## SrV2O6 (space group C2/m)
GGA-PBEsol results
shear modulus (Hill average): 19.61 GPa
Young's modulus (Hill average): 48.67 GPa
Poisson's ratio (Hill average): 0.241
longitudinal speed of sound in a polycrystal: 4.225 km/s
transverse speed of sound in a polycrystal: 2.469 km/s

## Ir$_{4}$MgY (space group No. 216)
PET-MAD-S 1.6 (machine-learned potential) results
shear modulus (Hill average): 76.99 GPa
Young's modulus (Hill average): 204.7 GPa
elastic constant C11: 258.6 GPa
elastic constant C12: 170.2 GPa
elastic constant C44: 111.6 GPa
Poisson's ratio (Hill average): 0.329

## ordered Hf$_{0.25}$Zr$_{0.75}$S$_{0.75}$Se$_{1.25}$ (space group No. 156)
MACE-MPA-0+D3(BJ) (machine-learned potential) results
shear modulus (Hill average): 23.60 GPa
Young's modulus (Hill average): 58.59 GPa
elastic constant C11: 123.1 GPa
elastic constant C12: 20.92 GPa
elastic constant C13: 9.39 GPa
elastic constant C33: 49.31 GPa

## TaVAsP (space group Imm2)
PET-OMat-S (machine-learned potential) results
shear modulus (Hill average): 95.19 GPa
Young's modulus (Hill average): 241.2 GPa
Poisson's ratio (Hill average): 0.267
longitudinal speed of sound in a polycrystal: 5.765 km/s
transverse speed of sound in a polycrystal: 3.252 km/s
elastic Debye temperature: 431.2 K

## Se$_{4}$Te$_{3}$Y$_{4}$ (space group No. 12)
MACE-MPA-0 (machine-learned potential) results
shear modulus (Hill average): 20.01 GPa
Young's modulus (Hill average): 51.87 GPa
highest zone-centre vibration of the computed cell: 190.0 cm⁻¹
Poisson's ratio (Hill average): 0.296
longitudinal speed of sound in a polycrystal: 3.632 km/s
transverse speed of sound in a polycrystal: 1.954 km/s

## CdGa$_{2}$O$_{6}$Si (space group No. 146)
GGA-PBEsol results
shear modulus (Hill average): 74.09 GPa
Young's modulus (Hill average): 198.1 GPa
elastic constant C11: 355.5 GPa
elastic constant C12: 181.2 GPa
elastic constant C13: 113.2 GPa
elastic constant C33: 313.8 GPa

## B$_{2}$FeMn (space group No. 44)
MACE-MPA-0 (machine-learned potential) results
shear modulus (Hill average): 94.36 GPa
Young's modulus (Hill average): 240.6 GPa
Poisson's ratio (Hill average): 0.275
longitudinal speed of sound in a polycrystal: 6.941 km/s
transverse speed of sound in a polycrystal: 3.867 km/s
elastic Debye temperature: 623.0 K

## ClS$_{2}$TlZr (space group No. 11)
GGA-PBEsol results
shear modulus (Hill average): 12.16 GPa
Young's modulus (Hill average): 32.06 GPa
highest zone-centre vibration of the computed cell: 321.0 cm⁻¹
Poisson's ratio (Hill average): 0.318
longitudinal speed of sound in a polycrystal: 2.989 km/s
transverse speed of sound in a polycrystal: 1.543 km/s

## AsGa$_{2}$In$_{2}$N$_{3}$ (space group No. 8)
PET-OMat-S (machine-learned potential) results
shear modulus (Hill average): 44.07 GPa
Young's modulus (Hill average): 113.4 GPa
Poisson's ratio (Hill average): 0.287
Vickers hardness (empirical estimate): 6.655 GPa
longitudinal speed of sound in a polycrystal: 4.921 km/s
transverse speed of sound in a polycrystal: 2.691 km/s

## AgCuIn2Te4 (space group I-42m)
PET-OMat-S (machine-learned potential) results
shear modulus (Hill average): 15.39 GPa
Young's modulus (Hill average): 40.90 GPa
elastic constant C11: 52.76 GPa
elastic constant C12: 34.22 GPa
elastic constant C13: 33.35 GPa
elastic constant C33: 50.88 GPa

## Br$_{6}$Na$_{2}$PbSr (space group No. 146)
GGA-PBEsol results
shear modulus (Hill average): 6.34 GPa
Young's modulus (Hill average): 17.14 GPa
elastic constant C11: 27.49 GPa
elastic constant C12: 16.31 GPa
elastic constant C13: 15.59 GPa

## La$_{3}$OSn (space group No. 221)
PET-OMAD-S (machine-learned potential) results
shear modulus (Hill average): 24.93 GPa
Young's modulus (Hill average): 66.66 GPa
elastic constant C11: 118.8 GPa
elastic constant C12: 42.63 GPa
elastic constant C44: 18.65 GPa
Poisson's ratio (Hill average): 0.337

## AgIn$_{5}$S$_{4}$Se$_{4}$ (space group No. 111)
GGA-PBEsol results
shear modulus (Hill average): 14.63 GPa
Young's modulus (Hill average): 37.74 GPa
elastic constant C11: 45.25 GPa
elastic constant C12: 30.51 GPa
elastic constant C13: 21.70 GPa

## MgLu2HfO6 (space group R3)
GGA-PBEsol results
shear modulus (Hill average): 73.02 GPa
Young's modulus (Hill average): 188.2 GPa
elastic constant C11: 282.9 GPa
elastic constant C12: 134.6 GPa
elastic constant C13: 86.21 GPa

## TaRhPt2 (space group P4/mmm)
PET-OMAD-S (machine-learned potential) results
shear modulus (Hill average): 122.6 GPa
Young's modulus (Hill average): 318.6 GPa
elastic constant C11: 394.2 GPa
elastic constant C12: 205.6 GPa
elastic constant C13: 198.7 GPa
elastic constant C33: 388.5 GPa

## orthorhombic RhRuMo4W2 (space group Pmmm, orthorhombic)
PET-OMAD-S (machine-learned potential) results
shear modulus (Hill average): 96.72 GPa
Young's modulus (Hill average): 259.7 GPa
Poisson's ratio (Hill average): 0.343
longitudinal speed of sound in a polycrystal: 5.537 km/s
transverse speed of sound in a polycrystal: 2.710 km/s
elastic Debye temperature: 367.0 K

## Br$_{6}$CdNa$_{2}$Sn (space group No. 146)
PET-MAD-S 1.6 (machine-learned potential) results
shear modulus (Hill average): 9.08 GPa
Young's modulus (Hill average): 24.16 GPa
elastic constant C11: 33.94 GPa
elastic constant C12: 17.05 GPa
elastic constant C13: 19.09 GPa
elastic constant C33: 35.59 GPa

## Al$_{4}$Ti$_{5}$Y (space group No. 123)
PET-OMat-S (machine-learned potential) results
shear modulus (Hill average): 51.20 GPa
Young's modulus (Hill average): 129.9 GPa
elastic constant C11: 151.3 GPa
elastic constant C12: 57.87 GPa
elastic constant C13: 72.91 GPa
elastic constant C33: 132.6 GPa

## Ca$_{2}$O$_{5}$RbTa (space group No. 71)
GGA-PBEsol results
shear modulus (Hill average): 61.48 GPa
Young's modulus (Hill average): 157.0 GPa
Poisson's ratio (Hill average): 0.277
longitudinal speed of sound in a polycrystal: 6.048 km/s
transverse speed of sound in a polycrystal: 3.358 km/s

## AsIn$_{4}$N$_{2}$Sb (space group No. 25)
PET-OMAD-S (machine-learned potential) results
shear modulus (Hill average): 21.98 GPa
Young's modulus (Hill average): 60.06 GPa
Poisson's ratio (Hill average): 0.366
Vickers hardness (empirical estimate): 3.319 GPa
longitudinal speed of sound in a polycrystal: 4.051 km/s
transverse speed of sound in a polycrystal: 1.860 km/s

## Ba$_{2}$Sb$_{2}$Sr (space group No. 164)
GGA-PBEsol results
shear modulus (Hill average): 12.66 GPa
Young's modulus (Hill average): 33.17 GPa
elastic constant C11: 48.07 GPa
elastic constant C12: 25.48 GPa
elastic constant C13: 17.63 GPa

## AuPtRhSc (space group No. 47)
PET-MAD-S 1.6 (machine-learned potential) results
shear modulus (Hill average): 77.31 GPa
Young's modulus (Hill average): 201.6 GPa
Poisson's ratio (Hill average): 0.304
longitudinal speed of sound in a polycrystal: 4.418 km/s
transverse speed of sound in a polycrystal: 2.346 km/s
elastic Debye temperature: 310.0 K

## In$_{6}$PSbTe$_{4}$ (space group No. 12)
SevenNet-l3i5 (machine-learned potential) results
shear modulus (Hill average): 17.51 GPa
Young's modulus (Hill average): 46.28 GPa
Poisson's ratio (Hill average): 0.321
longitudinal speed of sound in a polycrystal: 3.196 km/s
transverse speed of sound in a polycrystal: 1.640 km/s
elastic Debye temperature: 178.5 K

## BaGaGeZn$_{2}$ (space group No. 119)
PET-MAD-S 1.6 (machine-learned potential) results
shear modulus (Hill average): 9.02 GPa
Young's modulus (Hill average): 25.59 GPa
elastic constant C11: 85.05 GPa
elastic constant C12: 27.65 GPa
elastic constant C13: 40.81 GPa
elastic constant C33: 88.38 GPa

## InScSe$_{2}$ (space group No. 194)
GGA-PBEsol results
shear modulus (Hill average): 28.73 GPa
Young's modulus (Hill average): 71.53 GPa
elastic constant C11: 79.37 GPa
elastic constant C12: 25.67 GPa
elastic constant C13: 28.68 GPa
elastic constant C33: 98.86 GPa

## diphosphorus triselenide (P$_{2}$Se$_{3}$) (space group No. 164)
DFT-LDA results
shear modulus (Hill average): 27.03 GPa
Young's modulus (Hill average): 68.52 GPa
elastic constant C11: 136.7 GPa
elastic constant C12: 35.06 GPa
elastic constant C13: 20.77 GPa
elastic constant C33: 58.01 GPa

## Sn3P4 (space group P-43m)
PET-OMat-S (machine-learned potential) results
shear modulus (Hill average): 27.21 GPa
Young's modulus (Hill average): 66.33 GPa
elastic constant C11: 64.41 GPa
elastic constant C12: 26.81 GPa
elastic constant C44: 34.86 GPa
Poisson's ratio (Hill average): 0.219

## AlBeInSe$_{2}$Te$_{2}$ (space group No. 5)
GGA-PBEsol results
shear modulus (Hill average): 22.36 GPa
Young's modulus (Hill average): 56.54 GPa
highest zone-centre vibration of the computed cell: 479.5 cm⁻¹
energy of mixing from BeInAlSe4 and BeInAlTe4 in the I-4 structure: 12.43 meV/atom
Poisson's ratio (Hill average): 0.264
longitudinal speed of sound in a polycrystal: 3.736 km/s

## TiWGe2Si2 (space group C2)
MACE-MPA-0 (machine-learned potential) results
shear modulus (Hill average): 116.3 GPa
Young's modulus (Hill average): 285.6 GPa
Poisson's ratio (Hill average): 0.228
longitudinal speed of sound in a polycrystal: 6.337 km/s
transverse speed of sound in a polycrystal: 3.763 km/s
elastic Debye temperature: 507.6 K

## InAl4P3As2 (space group I-4m2)
PET-MAD-S 1.6 (machine-learned potential) results
shear modulus (Hill average): 40.79 GPa
Young's modulus (Hill average): 102.9 GPa
elastic constant C11: 133.3 GPa
elastic constant C12: 27.81 GPa
elastic constant C13: 53.57 GPa
elastic constant C33: 109.5 GPa

## AgMgPt$_{6}$ (space group No. 225)
EAM (force field) results
shear modulus (Hill average): 59.41 GPa
Young's modulus (Hill average): 164.7 GPa
elastic constant C11: 292.0 GPa
elastic constant C12: 214.4 GPa
elastic constant C44: 79.06 GPa
Poisson's ratio (Hill average): 0.386

## Pb$_{6}$S$_{2}$Se$_{3}$ (space group No. 12)
PET-OMat-S (machine-learned potential) results
shear modulus (Hill average): 15.32 GPa
Young's modulus (Hill average): 39.99 GPa
highest zone-centre vibration of the computed cell: 189.8 cm⁻¹
energy of mixing from Pb6S5 and Pb6Se5 in the C2/m structure: 5.727 meV/atom
Poisson's ratio (Hill average): 0.305
longitudinal speed of sound in a polycrystal: 2.652 km/s